Calculated properties

compound & space group & system & method & remark & defect formation energy [eV] \\
\hline
ScTaO4 & C2/c & neutral missing scandium atom (v_Sc), 24-atom cell, from the pure elements & DFT (PBE) & - & 13.58 \\
BN & P-6m2 & neutral missing nitrogen atom (v_N) (site 1 of 2), 48-atom cell, B-rich & PET-OMat-S (machine-learned potential) & doubtful: it includes the strain energy of another functional's geometry & 4.54 \\